First-principles data

amorphous InGaZnO4 (cooled at 270 K/ps), O atom (bonded to 1 In and 3 Zn; 2.71 Å from the defect) at an O vacancy (charge 0; the missing O was bonded to 1 In, 1 Ga and 2 Zn; nearest metals Ga at 1.5 Å, In at 1.9 Å, Zn at 2.2 Å, Zn at 2.5 Å and In at 3.5 Å)
functional: r²SCAN
remark: such values missed their lab check; a learned potential made the glass
quadrupole coupling C_Q of ¹⁷O: 1.81 MHz
field-gradient asymmetry η: 0.21

Ga2O3 (amorphous), O atom (bonded to 3 Ga; 3.10 Å from the defect) at an O vacancy (charge +2; the missing O was bonded to 4 Ga; nearest metals Ga at 1.9 Å, Ga at 2.1 Å, Ga at 2.4 Å, Ga at 2.6 Å and Ga at 3.1 Å)
functional: HSE06 on r2SCAN geometries
remark: such values missed their lab check; a learned potential made the glass
quadrupole coupling C_Q of ¹⁷O: 5.36 MHz

amorphous In-Ga mixed oxide with a molar In-to-Ga ratio of 3:1, O atom (bonded to 3 In and 1 Ga; 3.37 Å from the defect) at interstitial H (charge -1; as H on metal; nearest metals In at 1.8 Å, In at 2.0 Å, Ga at 2.8 Å, In at 3.0 Å and Ga at 3.7 Å)
functional: HSE06 on r2SCAN geometries
remark: such values missed their lab check; a learned potential made the glass; usually not the lowest form at this charge
quadrupole coupling C_Q of ¹⁷O: 2.67 MHz